{"formula": "NaLaBe4N4", "sg": "I4/mcm", "xc": "r2SCAN+rVV10", "shear modulus [GPa]": 46, "Young's modulus [GPa]": 118}
{"formula": "O13 Sc2 Zr5", "sg": "P1", "xc": "DFT-PBE", "density [g/cm³]": 5.38, "energy above competing phases [meV/atom]": 44, "cohesive energy [eV/atom]": 7.40, "experiment": "O13 Sc2 Zr5 (R-3): density 5420 kg/m³"}
{"formula": "Cl4 Mn1 Na2", "sg": "Pbam", "xc": "r2SCAN+U", "calculated least direct gap [eV]": 4.44}
{"formula": "Te4 Zr5", "sg": "I4/m", "xc": "r2SCAN+rVV10", "density [g/cm³]": 7.12, "energy above competing phases [meV/atom]": -7, "cohesive energy [eV/atom]": 5.42, "states at Fermi level [per eV per atom]": 0.62}
{"formula": "F1 K2 Sc1 Te2", "sg": "P63/mmc", "xc": "r2SCAN+rVV10", "formation energy [eV per atom]": -1.91}
{"formula": "BaThO3", "sg": "Imma", "xc": "PBE0", "formation energy [eV per atom]": -3.48}
{"formula": "Be3 N3 Rh1", "sg": "P63/mmc", "xc": "DFT (r2SCAN)", "density [g/cm³]": 5.25, "energy above competing phases [meV/atom]": 296, "cohesive energy [eV/atom]": 5.03}
{"formula": "NaLi2AgSe2", "sg": "Ibam", "xc": "the RPA on the volume (on PBEsol's orbitals)", "volume by the RPA [Å³ per atom]": 21.40}